Compound, Case, Functional, Remark, Result
amorphous Al2SiO5, "reaction Si-O + HF → Si-F + H-O of one molecule with one Si-O bond, at one 1.72 Å bond picked for a low transition state, with the attacked Si bonded to 5 O, and the leaving O to 1 Si and 2 Al at angles of 98° and 132° to the bond, before the molecule comes", r²SCAN+rVV10, a learned potential made the glass, Bader charge of the attacked Si 3.25 e; Bader charge of the leaving O -1.65 e
"SiN:H (amorphous, H content 20 at.%, model Si₄₄N₆₂H₂₆)", "reaction Si-H + H2O → Si-OH + H2 of one molecule with one Si-H bond, at one 1.48 Å bond picked for a low product, with the attacked Si bonded to 1 H and 3 N, and the leaving H to 1 Si, with the molecule beside it, before it reacts", r²SCAN+rVV10, the glass is a bond-switching model, Bader charge of the attacked Si 3.00 e; Bader charge of the leaving H -0.67 e; Bader charge of the molecule's O -1.25 e; Bader charge of the transferred H 0.62 e
densified a-SiO₂, "reaction Si-O + HF → Si-F + H-O of one molecule with one Si-O bond, single typical site, bond length 1.62 Å, target Si coordination: 4 O, leaving O coordination: 2 Si, bond angle at O: 139°, molecule alongside but not yet reacted", r²SCAN+rVV10, the glass is a bond-switching model, Bader charge of the attacked Si 3.27 e; Bader charge of the leaving O -1.64 e; Bader charge of the molecule's F -0.79 e; Bader charge of the transferred H 0.77 e
a-SiO₂ with OH:Si = 1:6 (Si₃₆O₇₅H₆ cell), "reaction Si-O + HCl → Si-Cl + H-O of one molecule with one Si-O bond, product structure from scission of a representative 1.59 Å bond in a 172° Si–O–Si bridge, target Si originally bound to 4 O, departing O to 2 Si", r²SCAN+rVV10, the glass is a bond-switching model; the attacked bond doesn't fully break, Bader charge of the attacked Si 3.22 e; Bader charge of the leaving O -1.53 e; Bader charge of the molecule's Cl -0.74 e; Bader charge of the transferred H 0.69 e